{"compound": "Cl-terminated Ge(001)-(2×1)", "system": "neutral N atom on Ge's site, surface supercell of 1.28 nm²", "method": "RPBE//r²SCAN+rVV10", "remark": "r2SCAN+rVV10 missed its lab check", "segregation energy from the ninth atomic layer to the top atomic layer (negative if favourable) [eV]": 0.73, "segregation energy from the ninth atomic layer to the third atomic layer (under a dimer row) (negative if favourable) [eV]": -0.35, "segregation energy from the ninth atomic layer to the fourth atomic layer (under a dimer row) (negative if favourable) [eV]": -0.26, "segregation energy from the ninth atomic layer to the sixth atomic layer (negative if favourable) [eV]": -0.04, "segregation energy from the ninth atomic layer to the top atomic layer, with that site's Cl gone to the gas as ½ Cl2 (negative if favourable) [eV]": -0.10}
{"compound": "Br-covered Si(001)-2×1", "system": "neutral In atom on Si's site, 2.36 nm² cell", "method": "RPBE//r²SCAN+rVV10", "remark": "r2SCAN+rVV10 missed its lab check", "segregation energy from the ninth atomic layer to the top atomic layer (negative if favourable) [eV]": -0.79, "segregation energy from the ninth atomic layer to the second atomic layer (negative if favourable) [eV]": -0.22, "segregation energy from the ninth atomic layer to the third atomic layer (between the dimer rows) (negative if favourable) [eV]": -0.34, "segregation energy from the ninth atomic layer to the third atomic layer (under a dimer row) (negative if favourable) [eV]": 0.03, "segregation energy from the ninth atomic layer to the fourth atomic layer (between the dimer rows) (negative if favourable) [eV]": -0.29, "segregation energy from the ninth atomic layer to the fourth atomic layer (under a dimer row) (negative if favourable) [eV]": 0.12}
{"compound": "H-saturated Si(001)-(2×1) with in-plane strain ε_xx = ε_yy = −3.0%", "system": "neutral S atom on Si's site, simulation cell of area 2.22 nm²", "method": "RPBE//r²SCAN+rVV10", "remark": "r2SCAN+rVV10 missed its lab check; a carrier lies partly on the slab's underside; includes a rearrangement of the surface", "segregation energy from the ninth atomic layer to the top atomic layer (negative if favourable) [eV]": -0.44, "segregation energy from the ninth atomic layer to the second atomic layer (negative if favourable) [eV]": -0.31, "segregation energy from the ninth atomic layer to the third atomic layer (under a dimer row) (negative if favourable) [eV]": -0.44}